{"formula": "anatase-structured TiO2", "case": "(101)-oriented film under +2% biaxial strain, space group C2/m, axes of the ideal anatase cell", "xc": "GGA-PBEsol", "remark": "the same calculation in PBEsol on the r2SCAN+rVV10 structure missed its lab check", "ε∞,aa": 7.04, "ε∞ (E ∥ b)": 6.64, "ε∞ along c": 6.29}
{"formula": "rutile polymorph of TiO2", "case": "film orientation: (001), imposed fraction of misfit to RhO2: 50%, space group: P42/mnm, axes: ideal rutile with a ≤ b", "xc": "PBEsol on r²SCAN+rVV10 geometries", "remark": "this method missed its lab check", "ε∞,aa": 7.53, "ε∞ (E ∥ b)": 7.53, "ε∞ along c": 8.76}
{"formula": "La-doped anatase TiO2 with 4 La substituting for Ti and 2 oxygen vacancies per 8 formula units", "case": "most stable of the configurations tested, unstressed P21/c structure, axes as in ideal anatase with a ≤ b", "xc": "PBEsol on r²SCAN+rVV10 geometries", "remark": "this method missed its lab check; the anatase cell is probably only metastable; the anatase cell is partly reconstructed", "ε∞,aa": 4.28, "ε∞ (E ∥ b)": 4.10, "ε∞ along c": 4.31}
{"formula": "SrTiO3 with the perovskite structure", "case": "(110) film clamped to the lattice of SrIrO3, space group Cc, pseudocubic axes a ≤ b", "xc": "PBEsol on r²SCAN+rVV10 geometries", "remark": "this method missed its lab check; its symmetry isn't settled", "ε∞,aa": 6.21, "ε∞ (E ∥ b)": 6.21, "ε∞ along c": 5.92}
{"formula": "perovskite SrTiO3 with 1 Mg for Ti and 2 La for Sr in 8 formula units", "case": "lowest arrangement found, stress-free, space group P1, pseudocubic axes a ≤ b ≤ c", "xc": "PBEsol on r²SCAN+rVV10 geometries", "remark": "this method missed its lab check", "ε∞,aa": 5.89, "ε∞ (E ∥ b)": 5.85, "ε∞ along c": 5.88}
{"formula": "rutile polymorph of TiO2", "case": "(100) film clamped to the lattice of SnO2, space group Pnn2, the ideal rutile cell's axes", "xc": "LDA", "remark": "the same calculation in PBEsol on the r2SCAN+rVV10 structure missed its lab check", "ε∞,aa": 6.71, "ε∞ (E ∥ b)": 7.55, "ε∞ along c": 6.91}
{"formula": "rock-salt phase of ZnO", "case": "stress-free, space group Fm-3m, pseudocubic axes a ≤ b ≤ c", "xc": "GGA-PBEsol", "remark": "the same calculation in PBEsol on the r2SCAN+rVV10 structure missed its lab check; the relaxation didn't fully converge; the gap is narrow, which makes responses unsure", "ε∞,aa": 5.39, "ε∞ (E ∥ b)": 5.39, "ε∞ along c": 5.39}
{"formula": "Ruddlesden-Popper-type Sr2TiO4", "case": "(001) thin film, +0.5% in-plane biaxial strain, I4/mmm, ideal Ruddlesden-Popper setting with a ≤ b", "xc": "LDA", "remark": "the same calculation in PBEsol on the r2SCAN+rVV10 structure missed its lab check", "ε∞,aa": 5.13, "ε∞ (E ∥ b)": 5.13, "ε∞ along c": 4.85}
{"formula": "perovskite-type SrTiO3 in which magnesium replaces 1 of the titanium atoms and lanthanum replaces 2 of the strontium atoms in 4 formula units", "case": "lowest-energy config. found, stress = 0, SG P1, pseudocubic a ≤ b ≤ c", "xc": "GGA-PBEsol", "remark": "the same calculation in PBEsol on the r2SCAN+rVV10 structure missed its lab check", "ε∞,aa": 5.63, "ε∞ (E ∥ b)": 5.49, "ε∞ along c": 5.52}
{"formula": "anatase TiO2 with 1 Ba for Ti and 2 F for O in 8 formula units", "case": "lowest arrangement found, stress-free, space group P-42m, the ideal anatase cell's axes a ≤ b", "xc": "GGA-PBEsol", "remark": "the same calculation in PBEsol on the r2SCAN+rVV10 structure missed its lab check", "ε∞,aa": 5.58, "ε∞ (E ∥ b)": 5.58, "ε∞ along c": 5.39}
{"formula": "rutile TiO2 with 2 Al for Ti and 1 O vacancy in 8 formula units", "case": "lowest arrangement found, (110) film clamped to the lattice of RuO2, space group Cm, the ideal rutile cell's axes a ≤ b", "xc": "LDA", "remark": "the same calculation in PBEsol on the r2SCAN+rVV10 structure missed its lab check", "ε∞,aa": 5.74, "ε∞ (E ∥ b)": 5.74, "ε∞ along c": 6.42}
{"formula": "a (110) superlattice of rock-salt MgO and BeO", "case": "7 and 1 cation planes in turn, stress-free, space group Pm, pseudocubic axes a ≤ b", "xc": "GGA-PBEsol", "remark": "the same calculation in PBEsol on the r2SCAN+rVV10 structure missed its lab check", "ε∞,aa": 3.17, "ε∞ (E ∥ b)": 3.17, "ε∞ along c": 3.17}